First-principles data

Within B2GP-PLYP-D3(BJ)//ωB97X-D3(BJ), the gas-phase dissociative electron attachment e⁻ + GaF3(OMe2) → GaF2(OMe2)⁻ (as loosely held pieces) + F (remark: not checked against measurements) is found to have an E_th (thermochemical, 0 K) of 3.33 eV.
dissociative ionization of gaseous MoO2Cl(OH) into MoOCl(OH) + O⁺ + 2 e⁻ by electron impact was studied in PBE0-D3(BJ)//ωB97X-D3(BJ) (remark: not checked against measurements), where its E_th (thermochemical, 0 K) equals 19.91 eV.
the gas-phase dissociative ionization e⁻ + nPrCOOH → CH2C(O)OH + C2H5⁺ + 2 e⁻ (parent molecule: butyric acid) was studied in r2SCAN-D4//ωB97X-D3(BJ), where its E_th (thermochemical, 0 K) equals 11.49 eV.
dissociative electron capture by gaseous SiHFCl to give SiHF + Cl⁻ was studied in PBE0-D3(BJ)//ωB97X-D3(BJ) (remark: not checked against measurements), where its E_th (thermochemical, 0 K) equals 0.05 eV.
Within B2GP-PLYP-D3(BJ)//ωB97X-D3(BJ), the electron-impact fragmentation of Fe(CO)(NO)2 gas into the positive ion Fe(CO)(NO)⁺ and the negative ion NO⁻ (remark: not checked against measurements; a ground state's spin is unsure) is found to have an E_th (thermochemical, 0 K) of 8.86 eV.
the gas-phase ion-pair formation e⁻ + AsMe2Ph → AsMe2⁺ + Ph⁻ + e⁻ was studied in ωB97M-V//ωB97X-D3(BJ) (remark: not checked against measurements), where its E_th (thermochemical, 0 K) equals 9.86 eV.
Within PBE0-D3(BJ)//ωB97X-D3(BJ), the gas-phase electron-impact dissociative ionization SiCl3(NSi2H6) + e⁻ → NSi2H6⁺ (rearranged) + SiCl3 + 2e⁻ (remark: not checked against measurements) is found to have an E_th (thermochemical, 0 K) of 10.61 eV.
Within ωB97M-V//ωB97X-D3(BJ), the gas-phase dissociative electron attachment e⁻ + SiMe2(OSiMe3) → SiMe2 + OSiMe3⁻ (remark: not checked against measurements) is found to have an E_th (thermochemical, 0 K) of 1.52 eV.
the gas-phase dissociative electron attachment e⁻ + WCp → W⁻ + Cp was studied in PBE0-D3(BJ)//ωB97X-D3(BJ) (remark: not checked against measurements; a ground state's spin is unsure; a structure keeps a stray imaginary mode), where its E_th (thermochemical, 0 K) equals 2.55 eV.
dissociative ionization of gaseous Ru(NH2)2 to Ru(NH2)⁺ + NH2 + 2e⁻ by electron impact was studied in PBE0-D3(BJ)//ωB97X-D3(BJ) (remark: not checked against measurements; a ground state's spin is unsure), where its E_th (thermochemical, 0 K) equals 10.36 eV.
Within B2GP-PLYP-D3(BJ)//ωB97X-D3(BJ), the gas-phase dissociative ionization e⁻ + BiMe3 → BiMe2⁺ + CH3 + 2 e⁻ (remark: not checked against measurements) is found to have an E_th (thermochemical, 0 K) of 9.25 eV.
Within r2SCAN-D4//ωB97X-D3(BJ), electron-impact ion-pair formation from gas-phase SF3 giving SF2⁺ and F⁻ (remark: not checked against measurements) is found to have an E_th (thermochemical, 0 K) of 9.36 eV.
the reaction TiCl(NH2)2(g) + e⁻ → TiCl(NH2)⁻(g) + NH2(g) was studied in ωB97M-V//ωB97X-D3(BJ) (remark: not checked against measurements), where its E_th (thermochemical, 0 K) equals 3.09 eV.
the gas-phase ion-pair formation e⁻ + SbF2Cl → SbFCl⁺ + F⁻ + e⁻ was studied in CCSD(T)//ωB97X-D3(BJ) (remark: not checked against measurements), where its E_th (thermochemical, 0 K) equals 9.94 eV.
the gas-phase dissociative ionization e⁻ + SiMe3(OiPr) → SiMe3⁺ + OiPr + 2 e⁻ was studied in ωB97M-V//ωB97X-D3(BJ) (remark: not checked against measurements), where its E_th (thermochemical, 0 K) equals 11.21 eV.
Within CCSD(T)//ωB97X-D3(BJ), the gas-phase dissociative electron attachment e⁻ + AlH2Ph → AlH2 + Ph⁻ (remark: not checked against measurements) is found to have an E_th (thermochemical, 0 K) of 2.90 eV.
Within PBE0-D3(BJ)//ωB97X-D3(BJ), dissociative electron capture by gaseous GaCl2(OCH2CF3) to give GaCl(OCH2CF3) + Cl⁻ (remark: not checked against measurements) is found to have an E_th (thermochemical, 0 K) of 0.61 eV.
Within PBE0-D3(BJ)//ωB97X-D3(BJ), the gas-phase electron-impact dissociative ionization e + FeCl2(CO) → FeCl(CO)⁺ + Cl + 2e (remark: not checked against measurements) is found to have an E_th (thermochemical, 0 K) of 11.73 eV.
Within r2SCAN-D4//ωB97X-D3(BJ), the O-loss channel forming IrF4⁻ in DEA to gaseous IrOF4 (remark: not checked against measurements) is found to have an E_th (thermochemical, 0 K) of -0.78 eV.
Within PBE0-D3(BJ)//ωB97X-D3(BJ), the gas-phase dissociative ionization e⁻ + GaMe2(OH) → GaMe(OH)⁺ + CH3 + 2 e⁻ (remark: not checked against measurements) is found to have an E_th (thermochemical, 0 K) of 9.80 eV.
the gas-phase dissociative ionization e⁻ + Co(allyl)(CO)2 → Co(allyl)(CO)⁺ + CO + 2 e⁻ was studied in r2SCAN-D4//ωB97X-D3(BJ) (remark: not checked against measurements; the double hybrid and the other functionals disagree), where its E_th (thermochemical, 0 K) equals 9.17 eV.
Within r2SCAN-D4//ωB97X-D3(BJ), the gas-phase dissociative electron attachment e⁻ + GeMe2Br2 → GeMe2Br⁻ + Br (remark: not checked against measurements) is found to have an E_th (thermochemical, 0 K) of 1.60 eV.
the gas-phase dissociative electron attachment e⁻ + OsCp2 → OsCp⁻ + Cp was studied in PBE0-D3(BJ)//ωB97X-D3(BJ) (remark: not checked against measurements; a ground state's spin is unsure), where its E_th (thermochemical, 0 K) equals 5.92 eV.
Within r2SCAN-D4//ωB97X-D3(BJ), the gas-phase dissociative ionization e⁻ + AlH2(PH3) → AlH2⁺ + PH3 + 2 e⁻ (remark: not checked against measurements) is found to have an E_th (thermochemical, 0 K) of 7.98 eV.